Calculated properties

* Zr4MoIn3 (P4/mmm), neutral antisite molybdenum on the zirconium sublattice (Mo_Zr) (12-fold site), 32-site supercell, all Δμ = 0 relative to the elemental phases: PET-MAD-S 1.6 (machine-learned potential) ΔEf 2.1 eV
* Ta5Fe (C2/m): DFT-r2SCAN lattice constant a 10.26 Å, lattice parameter b 3.252 Å, lattice parameter c 6.404 Å, volumetric mass density 15.79 g cm⁻³, mean distance to the closest neighbouring atom 2.741 Å, cell angle beta (conventional cell) 108.8 deg
* ordered InSe0.5S0.5 (Pmn21): MACE-MPA-0 (machine-learned potential) V/N 27 Å^3/atom
* ordered Hf1.5Ti0.5CrSi2 (Amm2): DFT-HSE06 (remark: doubtful: the cell and its end members may not have kept one structure) mixing energy relative to Hf2CrSi2 and Ti2CrSi2 in the P4/mbm structure 10.66 meV/atom
* A15 Mo3Pt (Pm-3n), Co substituting for Pt, 1 in 8: vdW-DF-cx density of states within about 0.4 eV of the Fermi energy 1.055 states/eV per atom, spin polarisation near the Fermi level -4.09 %, M_tot per cell 1.262 μB, maximum local spin moment 0.922 μB
* KTaO3 (C2/m), substitutional germanium impurity at the tantalum site (Ge_Ta), substitution level 1/6: TASK M_tot per cell 1 μB, maximum local spin moment 0.711 μB
* WMo2S5Te (Cm), sheet, 1 layer: MGGAC calculated Eg (direct) 1.692 eV
* TaMo2S6 (Cm), sheet, 1 layer: r2SCAN+D3(BJ)-ATM E_vac − EF 6.0 eV
* TaCo3 (I4/mmm), (100) surface, 9.0 Å film: DFT-PBEsol magnetization M 0.5 μB per atom
* Y2IrGa3 (P63/mmc), substitutional aluminum impurity at the gallium site (Al_Ga), substitution level 1/18: r2SCAN+D3(BJ)-ATM+SOC density of states within about 0.4 eV of the Fermi energy 0.424 states/eV per atom
* Ba2YInAg2S2Se4 (C2/m): optB88-vdW (remark: doubtful: it includes the strain energy of another functional's geometry) E_f -1.4 eV per atom
* ordered Ni3Sn0.5Ge0.5Se4 (Imm2): DFT-HSE06 density of states within about 0.4 eV of the Fermi energy 0.592 states/eV per atom
* MoAs (P3m1), substitutional bismuth impurity at the arsenic site (Bi_As), substitution level 1/18: DFT-PBEsol density of states within about 0.4 eV of the Fermi energy 0.485 states/eV per atom
* Ni3Si (Pm-3m), Ti substituting for Ni, 1 in 24: DFT-r2SCAN density of states within about 0.4 eV of the Fermi energy 0.573 states/eV per atom
* TiNb4C4(001) slab (I4/m), 4.4 Å thick film: r2SCAN+SOC surface energy 2.0 J m⁻²
* MgIr2 (P63/mmc), neutral missing iridium atom (v_Ir) (12-fold site), supercell of 36 atoms, under iridium-rich conditions: rev-vdW-DF2 (remark: doubtful: it includes the strain energy of another functional's geometry) ΔEf 1.0 eV